Computed values

Calculations on substitutional P on the Ru site in amorphous Ru₃₇Ta₃₇N₂₆ (mean over sites) with RPBE on r²SCAN geometries (remark: not checked against measurements; a learned potential made the glass; only 2 sites gave a value; sites were chosen for an easy hop of the host's atom) yield an activation barrier for a jump into an adjacent vacant Ru site of 1.34 eV. With HSE06//r²SCAN+rVV10, we obtain for rearranged NH₂/NH-terminated amorphous Si₃N₄ after adsorption of 6.9 HF/nm² (1.16 nm² cell) (remark: a rebuilt layer, which a real surface needn't reach; one patch of a glass that a learned potential made; the starting surface has a lower form) a conduction band minimum of the slab's upper half relative to vacuum of -0.92 eV. With HSE, we obtain for Au on Si's site next to Ge on Si's site in diamond cubic Si (space group Fd-3m) (charge 0, spin 3/2, about C3v symmetry, nucleus: Si with 4 Si at 2.36 Å, 5.94 Å from the atom with the most spin, mean of 6 alike) (remark: the ground state is unsure; the isotropic part lacks core polarization) an isotropic hyperfine constant a(²⁹Si) of -7.32 MHz and an axial component b of the ²⁹Si hyperfine tensor (A∥ = a + 2b) of -1.53 MHz. With optB88-vdW//rev-vdW-DF2, we obtain for the reaction Al(N(CH3)2)2(EtCp)* → Al(N(CH3)2)(EtCp)* + N(CH3)2* on Al-terminated Ni2Al3(10-11) (remark: this method puts whole depositions too far uphill; an adsorbate's ring lies on the surface, and has nearly left its metal) a reaction energy with each species adsorbed separately of -0.21 eV. With RPBE//r²SCAN+rVV10, we obtain for the reaction Sn(THF)* + 4 F* → Sn vacancy + SnF4(THF)(g) at a top Sn atom (originally bonded to 5 O and 1 F) on fluorinated rutile SnO2(110), with 9.3 F per nm² (1.29 nm² cell) (remark: not checked against measurements; a state may be metastable; sensitive to the slab's thickness) a desorption energy of the volatile etch product of 0.18 eV. With r²SCAN with semicore states, we obtain for a Ga atom (bonded to 4 O at 1.81 to 1.87 Å) (the highest in coupling of 3 such) in amorphous Ga-Zn-O with Ga:Zn = 1:5 (defect-free, quenched sample 6) (remark: such values missed their lab check; a learned potential made the glass) a quadrupole interaction constant C_Q of the ⁷¹Ga nucleus of 18.9 MHz. With HSE, we obtain for a Zn atom occupying an Al lattice site complexed with a Hf atom occupying an Al lattice site in wurtzite AlN (space group P6₃mc) (charge +1, spin 1/2, about Cs symmetry, nucleus: Hf with 5 N at 2.02 to 2.94 Å, part of the defect, 4.98 Å from the atom with the most spin) a Voronoi spin population of the atom of 0.003 electrons and a d-orbital spin population in the atom's PAW sphere of 0.002 electrons. With r²SCAN+rVV10//rev-vdW-DF2, we obtain for the reaction Mo((CH3)3CN)2(N(CH3)2)2(NH3)* → Mo((CH3)3CN)2(N(CH3)2)2(NH2)* + H* on Mo/N-terminated β-Mo2N(001) (remark: the same calculation in rev-vdW-DF2 missed its lab check; the program warned about an electronic state; a much lower path may exist) an activation energy from the adsorbed reactant of 2.62 eV. With r²SCAN, we obtain for a Ga atom (bonded to 4 O; 3.88 Å from the defect) at an O vacancy holding one H (charge +1; as H on metal; the missing O was bonded to 2 In and 2 Ga; nearest metals Ga at 1.9 Å, Ga at 2.2 Å, In at 2.4 Å, In at 2.4 Å and Zn at 3.5 Å) in amorphous In-Ga-Zn oxide (In:Ga:Zn = 2:3:1) (remark: not checked against measurements; a learned potential made the glass; without the cell's charged background, about 0.2 eV higher per unit of positive charge; with the core hole its sign may differ) a ΔEB(Ga 1s, initial state) with respect to the pristine-film Ga average of 0.01 eV and an initial-state gallium 1s core-electron binding energy minus that of the same atom without the defect of 0.08 eV. With optB88-vdW on rev-vdW-DF2 geometries, we obtain for an ordered monolayer of the phosphonic acid C12H24F3O3P (R-PO(OH)2 → RPO3H* + ½ H2, R = 12,12,12-trifluorododecyl) on bare RuAl(110) (3.19 molecules per nm², 2 per cell) (remark: this kind of calculation missed its lab check; r2SCAN+rVV10's magnetism here may be an artefact; such changes were mostly too negative; noisy by about 0.05 eV) a WF shift vs. uncoated substrate of -0.74 eV. With rev-vdW-DF2, we obtain for the reaction SiI₂N(C(CH₃)(NCH₃))(CH₃)* → Me-amd* + SiI₂* on Ni/Si-terminated NiSi(010) (axes b < a < c) (Me-amd: N,N'-dimethylacetamidinate) (remark: not checked against measurements) a reaction energy with each species adsorbed separately of -0.83 eV. With harmonic transition-state theory on r²SCAN+rVV10//rev-vdW-DF2, we obtain for dissociation of Rh(Me-amd)(CO)₂* into Rh(CO)₂* and Me-amd* on Rh(111) (Me-amd: N,N'-dimethylacetamidinate) (remark: the same calculation in rev-vdW-DF2 missed its lab check on barriers; a ligand is bound by another atom than usual; the slab's lower magnetic state isn't used) a log10 k_fwd (s⁻¹) at 200 °C of 9.4, a log10 k_fwd (s⁻¹) at 300 °C of 9.9, a log10 k_fwd (s⁻¹) at 400 °C of 10.3 and a log10 of the backward rate constant in site⁻¹ s⁻¹ at 300 °C and unit coverages of 8.7. Calculations on vanadium (V, which isn't a vacancy) on Si's site next to interstitial F in 4H-SiC (space group P63mc) (4H polytype, charge +1, spin 1/2, on the quasi-cubic site of Si, about C1 symmetry, nucleus: Si with 4 C at 1.87 to 1.89 Å, 3.22 Å from the atom with the most spin) with PBEsol on HSE06 geometries yield a Voronoi spin population of the atom of 0.003 electrons. With ωB97X-D3(BJ), we obtain for the gas-phase abstraction Ru(chd)(CO)3 + F → Ru(cyclo[CH2CHCHCHCHCH])(CO)3 + HF (chd: 1,3-cyclohexadiene) an internuclear separation of the reacting C–H bond in the first reactant of 1.10 Å, a C-H Mayer BO (reacting bond, reactant 1) of 0.94, a Hirshfeld charge of Ru in the first reactant of 0.28 e and a C Hirshfeld charge (reaction site, first reactant) of -0.08 e. With HISS, we obtain for a near-interface oxygen vacancy at Al₂O₃/4H-SiC(0001) (2.9 Å into the amorphous Al2O3 from interface 1, the Si face, (0001), of 4H-SiC against Al2O3, total charge +1, reaction: H in the O vacancy → the vacancy + H on a nearby anion) (remark: one path at one site in one model; not checked against measurements) a forward activation energy of 2.46 eV, a back-reaction barrier, Eb,rev of 1.26 eV and an EFS − EIS of 1.20 eV. Calculations on layered hexagonal (held flat) GaN with Ca on 4.17% of the cation sites and Ge on 4.17% of the cation sites (stress-free, one quasi-random Ga44Ca2Ge2N48 cell) with LDA (remark: not checked against measurements) yield an E − Ewz of 454.0 meV per formula unit. Calculations on an O atom (bonded to 1 In and 2 Ga; 3.96 Å from the defect) at an O vacancy holding two H (charge 0; as two H on metals; the missing O was bonded to 2 In and 1 Ga; nearest metals Ga at 1.7 Å, In at 2.2 Å, In at 2.2 Å, In at 3.6 Å and Ga at 3.7 Å) in amorphous In-Ga oxide (In:Ga = 1:1) with r²SCAN (remark: such values missed their lab check; a learned potential made the glass) yield a ¹⁷O quadrupolar coupling constant C_Q of 5.06 MHz and a quadrupolar asymmetry parameter ηQ of 0.31. Calculations on a Hf atom occupying a Ga lattice site in 3C-GaP (in its lowest form at each charge) with HSE (remark: not checked against measurements) yield a change in defect formation energy at -1.5% volumetric strain under hydrostatic deformation, charge state -1, Fermi level at the VBM of 90 meV, a change in defect formation energy at +1.5% volumetric strain under hydrostatic deformation, charge state -1, Fermi level at the VBM of -88 meV, a ΔE_form (-1% strain, uniaxial stress ∥ [110], q = -1, EF at VBM, most stable orientation) of -32 meV and a ΔE_form (+1% strain, uniaxial stress ∥ [110], q = -1, EF at VBM, most stable orientation) of -71 meV. Calculations on an O atom (bonded to 4 In; 2.80 Å from the defect) at an O vacancy holding one H (charge +1; as H on metal; the missing O was bonded to 2 In and 1 Zn; nearest metals Zn at 1.9 Å, In at 2.2 Å, In at 2.5 Å, Zn at 3.2 Å and In at 3.2 Å) in amorphous In-Zn-O with In:Zn = 5:1 with HSE06 on r²SCAN geometries (remark: such values missed their lab check; a learned potential made the glass) yield a ¹⁷O quadrupolar coupling constant C_Q of 2.54 MHz. With rev-vdW-DF2, we obtain for solid Ba(diglyme)2(C2H12B2N)2 (C2H12B2N has SMILES [BH3-][N+]([BH3-])(C)C) (molecular crystal, space group P21/c, 4 formula units per primitive cell) (remark: this method missed its lab check on differences between like compounds; this functional's sublimation energies depend on the pseudopotentials) a sublimation energy excluding zero-point and thermal contributions of 187.8 kJ/mol, a latent heat of sublimation at 298 K, estimated by subtracting 2RT from the static energy of 182.8 kJ/mol, an energy required to separate the crystal into isolated molecules frozen at their crystal geometry of 213.2 kJ/mol and a conformational energy change from the in-crystal to the relaxed gas-phase geometry of -25.4 kJ/mol. Calculations on the etch step (*Ge)2GeF2 + Cl2(g) → (*Ge)GeClF2 + *GeCl (Cl2 breaking the Ge-Ge back bond; once the site has reacted with 1 F2) on (111) surface of germanium with one F atop every top-layer Ge atom (1.25 nm² cell) with RPBE//r²SCAN+rVV10 (remark: r2SCAN+rVV10 missed its lab check on barriers; a lower path may exist; an adsorbed atom starts beneath the surface) yield an E(TS) − E(adsorbed state) of 0.77 eV, a saddle-point energy relative to the separated reactants of 0.97 eV and an overall energy barrier (largest energy rise from any state to any later state) of 0.97 eV. With rev-vdW-DF2, we obtain for the reaction IrCp(CO)2* + O* → Ir(cyclo[CCHCHCHCH])(CO)2* + OH* on Ir(211) precovered with 7.7 O per nm² (1.82 nm² cell) a C–H distance in the transition state, breaking bond of 1.33 Å, a TS H···O distance (bond formation) of 1.27 Å, a TS imaginary mode frequency with a frozen slab (absolute value) of 1238 cm-1, a net Bader charge on the adsorbate in the activated complex of -0.43 e and a zero-point energy contribution to the forward activation barrier of -0.14 eV. With r²SCAN, we obtain for the metal atom (of those within 4 Å) whose 1s level changes most at an O vacancy (charge +2) in amorphous Ga-Zn oxide (Ga:Zn = 1:2) (remark: such values missed their lab check; a learned potential made the glass; some sites include a lasting rearrangement of the glass) a magnitude of the ⁷¹Ga quadrupole coupling constant C_Q, averaged over 6 sites where the metal is Ga of 41.4 MHz, a min abs(C_Q) of ⁷¹Ga for 6 sites with Ga as that atom of 13.4 MHz, a ⁷¹Ga QCC magnitude (C_Q), max. of 6 sites where the metal is Ga of 66.9 MHz, a 1σ width of the distribution of ⁷¹Ga quadrupolar coupling magnitudes C_Q over 6 sites where that atom is gallium of 26.3 MHz, a mean absolute value of the quadrupole coupling C_Q of ⁷¹Ga at the 3 sites bonded to 3 O atoms of 65.1 MHz and a mean absolute value of the quadrupole coupling C_Q of ⁷¹Ga at the 3 sites bonded to 4 O atoms of 17.7 MHz. Calculations on the first transition state in the aqueous cleavage of the Si-O bond of Si(OH)3-OAs(OH)2 (a cluster model of arsenic-doped oxide) by H2F3⁻ (3 further explicit waters, etchant at 1 mol/L, associative path; at this point: Si-F forms and H transfer) with B3LYP-D4/C-PCM yield a r(Si–O_leaving) of 1.656 Å, a magnitude of the unstable-mode frequency of 168 cm-1, a length of the partially formed Si-F bond of 2.290 Å and an angle between the incoming and leaving groups at the reaction center of 174 degrees.